Simulation summary

Compound; Space group; System; Theory; Remark; Result
In2Ir2La; I4/mmm; -; GGA-PBEsol; -; "DOS within ~0.2 eV of EF 0.750 states/eV per atom; elastic stiffness c11 153.3 GPa; elastic stiffness c12 86.77 GPa; elastic stiffness c13 118.8 GPa; elastic stiffness c33 185.1 GPa; elastic stiffness c44 -3.19 GPa"
AlPd4Ti3; Pmma; neutral Al vacancy, vs. pure elements, 32 atoms/cell; r²SCAN; -; ΔEf 2.1 eV
Cd3Zn2MgSeSTe4; Cm; -; MACE-MPA-0 (machine-learned potential); -; "G_Hill 15.00 GPa; E_Hill 40.09 GPa; highest phonon frequency at q = 0 for the cell used in the calculation 252.7 1/cm; mixing energy relative to Mg3Cd3SeSTe4 and Zn3Cd3SeSTe4 in the Cm structure 5.799 meV/atom; Poisson's ratio from the Hill-averaged bulk and shear moduli 0.337; longitudinal acoustic velocity (polycrystalline average) 3.501 km/s"
Fe3Co2Ni7; Amm2; neutral Co vacancy, 24-atom cell, from the pure elements; HSE06; doubtful: it includes the strain energy of another functional's geometry; ΔEf 1.8 eV
Ni2HfB2; I4/mmm; (100) facet, d_slab = 6.8 Å; HSE06; -; theoretical band-gap energy 0.0 eV
PbLi2F6; R3; neutral F vacancy (site 2 of 2), vs. pure elements, 36 atoms/cell; r2SCAN+rVV10; doubtful: it includes the strain energy of another functional's geometry; ΔEf 3.1 eV
Y2LaB6; R-3m; -; PET-OMat-S (machine-learned potential); -; enthalpy of formation -0.4 eV per atom
SrCa3Ge2; Pmc21; -; PET-OMat-S (machine-learned potential); -; atomic volume 30 Å3/atom
GaInMg14; P4/mmm; neutral Mg vacancy (site 3 of 5), vs. pure elements, 64 atoms/cell; LDA; doubtful: it includes the strain energy of another functional's geometry; ΔEf 0.6 eV
InPd; Pm-3m; Fe atom occupying a Pd lattice site, 12.5% Fe substitution; GGA-PBEsol; -; "DOS within ~0.4 eV of EF 0.355 states/eV per atom; spin polarization ratio near the Fermi energy -5.57 %; maximum site-projected spin moment 2.096 μ_B"
Zr5Ga2Sb; Fmmm; neutral Ga-on-Zr antisite (11-fold site), 32-atom cell, from the pure elements; GGA-PBEsol; -; ΔEf 1.0 eV
BiCu2Pd9; P4/mmm; neutral Bi-on-Cu antisite, 24-atom simulation cell; r2SCAN+D3(BJ); -; DOS within ~0.4 eV of EF 0.712 states/eV per atom